{"formula": "Al2NbV", "sg": "I4/mmm", "xc": "DFT-r2SCAN", "Fermi-level DOS projected onto Nb 4d orbitals (per eV per Nb atom)": 0.60, "Fermi-level DOS projected onto V 3d orbitals (per eV per V atom)": 0.80, "Fermi-level DOS projected onto Al 3p orbitals (per eV per Al atom)": 0.12}
{"formula": "Fe5C2", "sg": "C2/c", "xc": "DFT-r2SCAN", "Fermi-level DOS projected onto Fe 3d orbitals (per eV per Fe atom)": 0.53, "Fermi-level DOS projected onto C 2p orbitals (per eV per C atom)": 0.17}
{"formula": "La2Mn3P4Rh", "sg": "P-4m2", "xc": "DFT-r2SCAN", "Fermi-level DOS projected onto La 5d orbitals (per eV per La atom)": 0.58, "Fermi-level DOS projected onto La 4f orbitals (per eV per La atom)": 0.10, "Fermi-level DOS projected onto Mn 3d orbitals (per eV per Mn atom)": 0.43, "Fermi-level DOS projected onto Rh 4d orbitals (per eV per Rh atom)": 0.84, "Fermi-level DOS projected onto P 3p orbitals (per eV per P atom)": 0.24}
{"formula": "La4Zn", "sg": "I4/mmm", "xc": "DFT-r2SCAN", "Fermi-level DOS projected onto La 5d orbitals (per eV per La atom)": 0.85, "Fermi-level DOS projected onto La 4f orbitals (per eV per La atom)": 0.098, "Fermi-level DOS projected onto Zn 3d orbitals (per eV per Zn atom)": 0.014}
{"formula": "Ag3CaO13P3", "sg": "P21/m", "xc": "DFT-r2SCAN", "Fermi-level DOS projected onto Ag 4d orbitals (per eV per Ag atom)": 0.30, "Fermi-level DOS projected onto Ca 3d orbitals (per eV per Ca atom)": 0.009, "Fermi-level DOS projected onto P 3p orbitals (per eV per P atom)": 0.007, "Fermi-level DOS projected onto O 2p orbitals (per eV per O atom)": 0.15}
{"formula": "Zr11Co4In9", "sg": "Cmmm", "xc": "DFT-r2SCAN", "Fermi-level DOS projected onto Zr 4d orbitals (per eV per Zr atom)": 0.59, "Fermi-level DOS projected onto Co 3d orbitals (per eV per Co atom)": 0.27, "Fermi-level DOS projected onto In 5s orbitals (per eV per In atom)": 0.014, "Fermi-level DOS projected onto In 5p orbitals (per eV per In atom)": 0.14}
{"formula": "C2Mo3", "sg": "R-3c", "xc": "DFT-r2SCAN", "Fermi-level DOS projected onto Mo 4d orbitals (per eV per Mo atom)": 1.13, "Fermi-level DOS projected onto C 2p orbitals (per eV per C atom)": 0.14}
{"formula": "CLa6Zn2", "sg": "P21/c", "xc": "DFT-r2SCAN", "Fermi-level DOS projected onto La 5d orbitals (per eV per La atom)": 0.82, "Fermi-level DOS projected onto La 4f orbitals (per eV per La atom)": 0.079, "Fermi-level DOS projected onto Zn 3d orbitals (per eV per Zn atom)": 0.011, "Fermi-level DOS projected onto C 2p orbitals (per eV per C atom)": 0.19}
{"formula": "MnNb2Ti", "sg": "I4/mmm", "xc": "DFT-r2SCAN", "Fermi-level DOS projected onto Ti 3d orbitals (per eV per Ti atom)": 0.66, "Fermi-level DOS projected onto Nb 4d orbitals (per eV per Nb atom)": 0.72, "Fermi-level DOS projected onto Mn 3d orbitals (per eV per Mn atom)": 0.48}
{"formula": "V2CrNi9", "sg": "P4/mmm", "xc": "DFT-r2SCAN", "Fermi-level DOS projected onto V 3d orbitals (per eV per V atom)": 0.93, "Fermi-level DOS projected onto Cr 3d orbitals (per eV per Cr atom)": 0.87, "Fermi-level DOS projected onto Ni 3d orbitals (per eV per Ni atom)": 0.29}
{"formula": "As2PdRb5", "sg": "P63/mmc", "xc": "r2SCAN+rVV10", "Fermi-level DOS projected onto Pd 4d orbitals (per eV per Pd atom)": 0.54, "Fermi-level DOS projected onto As 4s orbitals (per eV per As atom)": 0.003, "Fermi-level DOS projected onto As 4p orbitals (per eV per As atom)": 0.72}
{"formula": "PtS3Te4Y8", "sg": "R-3m", "xc": "r2SCAN+rVV10", "Fermi-level DOS projected onto Y 4d orbitals (per eV per Y atom)": 0.61, "Fermi-level DOS projected onto Pt 5d orbitals (per eV per Pt atom)": 0.061, "Fermi-level DOS projected onto Te 5s orbitals (per eV per Te atom)": 0.006, "Fermi-level DOS projected onto Te 5p orbitals (per eV per Te atom)": 0.079, "Fermi-level DOS projected onto S 3p orbitals (per eV per S atom)": 0.038}
{"formula": "Mn3Ti", "sg": "C2/m", "xc": "DFT-r2SCAN", "Fermi-level DOS projected onto Ti 3d orbitals (per eV per Ti atom)": 0.72, "Fermi-level DOS projected onto Mn 3d orbitals (per eV per Mn atom)": 0.44}
{"formula": "AlFe4Ge", "sg": "Pmc21", "xc": "DFT-r2SCAN", "Fermi-level DOS projected onto Fe 3d orbitals (per eV per Fe atom)": 0.47, "Fermi-level DOS projected onto Al 3p orbitals (per eV per Al atom)": 0.19, "Fermi-level DOS projected onto Ge 4s orbitals (per eV per Ge atom)": 0.033, "Fermi-level DOS projected onto Ge 4p orbitals (per eV per Ge atom)": 0.21}
{"formula": "BaSb4Sn3", "sg": "Pnma", "xc": "r2SCAN+rVV10", "Fermi-level DOS projected onto Ba 5d orbitals (per eV per Ba atom)": 0.026, "Fermi-level DOS projected onto Sn 5s orbitals (per eV per Sn atom)": 0.009, "Fermi-level DOS projected onto Sn 5p orbitals (per eV per Sn atom)": 0.015, "Fermi-level DOS projected onto Sb 5s orbitals (per eV per Sb atom)": 0.005, "Fermi-level DOS projected onto Sb 5p orbitals (per eV per Sb atom)": 0.027}
{"formula": "BCaNi3Pd", "sg": "P6/mmm", "xc": "DFT-r2SCAN", "Fermi-level DOS projected onto Ca 3d orbitals (per eV per Ca atom)": 0.14, "Fermi-level DOS projected onto Ni 3d orbitals (per eV per Ni atom)": 0.43, "Fermi-level DOS projected onto Pd 4d orbitals (per eV per Pd atom)": 0.31, "Fermi-level DOS projected onto B 2p orbitals (per eV per B atom)": 0.20}
{"formula": "W5RuIr6", "sg": "Immm", "xc": "DFT-r2SCAN", "Fermi-level DOS projected onto W 5d orbitals (per eV per W atom)": 0.54, "Fermi-level DOS projected onto Ru 4d orbitals (per eV per Ru atom)": 0.93, "Fermi-level DOS projected onto Ir 5d orbitals (per eV per Ir atom)": 0.31}
{"formula": "CaCu2GeSi", "sg": "I4mm", "xc": "DFT-r2SCAN", "Fermi-level DOS projected onto Ca 3d orbitals (per eV per Ca atom)": 0.23, "Fermi-level DOS projected onto Cu 3d orbitals (per eV per Cu atom)": 0.12, "Fermi-level DOS projected onto Ge 4s orbitals (per eV per Ge atom)": 0.036, "Fermi-level DOS projected onto Ge 4p orbitals (per eV per Ge atom)": 0.40, "Fermi-level DOS projected onto Si 3p orbitals (per eV per Si atom)": 0.35}
{"formula": "ScNi2In", "sg": "Fm-3m", "xc": "DFT-r2SCAN", "Fermi-level DOS projected onto Sc 3d orbitals (per eV per Sc atom)": 0.51, "Fermi-level DOS projected onto Ni 3d orbitals (per eV per Ni atom)": 0.59, "Fermi-level DOS projected onto In 5s orbitals (per eV per In atom)": 0.041, "Fermi-level DOS projected onto In 5p orbitals (per eV per In atom)": 0.42}
{"formula": "C2GaPTi4", "sg": "P-6m2", "xc": "DFT-r2SCAN", "Fermi-level DOS projected onto Ti 3d orbitals (per eV per Ti atom)": 0.82, "Fermi-level DOS projected onto Ga 4s orbitals (per eV per Ga atom)": 0.022, "Fermi-level DOS projected onto Ga 4p orbitals (per eV per Ga atom)": 0.17, "Fermi-level DOS projected onto C 2p orbitals (per eV per C atom)": 0.055, "Fermi-level DOS projected onto P 3p orbitals (per eV per P atom)": 0.26}
{"formula": "V3Fe4Zn", "sg": "R-3m", "xc": "DFT-r2SCAN", "Fermi-level DOS projected onto V 3d orbitals (per eV per V atom)": 0.56, "Fermi-level DOS projected onto Fe 3d orbitals (per eV per Fe atom)": 0.95, "Fermi-level DOS projected onto Zn 3d orbitals (per eV per Zn atom)": 0.022}
{"formula": "Ga4MgPt", "sg": "Cmcm", "xc": "DFT-r2SCAN", "Fermi-level DOS projected onto Pt 5d orbitals (per eV per Pt atom)": 0.14, "Fermi-level DOS projected onto Ga 4s orbitals (per eV per Ga atom)": 0.059, "Fermi-level DOS projected onto Ga 4p orbitals (per eV per Ga atom)": 0.25}
{"formula": "Ga2Pt9V", "sg": "P4/mmm", "xc": "DFT-r2SCAN", "Fermi-level DOS projected onto V 3d orbitals (per eV per V atom)": 0.86, "Fermi-level DOS projected onto Pt 5d orbitals (per eV per Pt atom)": 0.71, "Fermi-level DOS projected onto Ga 4s orbitals (per eV per Ga atom)": 0.044, "Fermi-level DOS projected onto Ga 4p orbitals (per eV per Ga atom)": 0.12}
{"formula": "K4Au7Ge2", "sg": "R-3m", "xc": "DFT-r2SCAN", "Fermi-level DOS projected onto Au 5d orbitals (per eV per Au atom)": 0.050, "Fermi-level DOS projected onto Ge 4s orbitals (per eV per Ge atom)": 0.10, "Fermi-level DOS projected onto Ge 4p orbitals (per eV per Ge atom)": 0.30}